Simulation summary

DFT-r2SCAN run on single interstitial Ag atom in a-In2O3, q = +1, average of the lowest-energy sites of the cells (remark: this method missed its lab check; a learned potential made the glass) finished: distance from Ag to its nearest neighbor = 2.24 Å
DFT-r2SCAN run on single interstitial Ag atom in a-HfSiO4, q = +2, average of the lowest-energy sites of the cells (remark: this method missed its lab check; a learned potential made the glass) finished: distance from Ag to its nearest neighbor = 2.15 Å